DFT results

Q: What does PBEsol give for atomic Ge on a single ZrS2 sheet (1T polytype, isolated adatom) (remark: not checked against measurements)?
A: The ΔE_ads from the free atom (negative = exothermic) is -3.298 eV.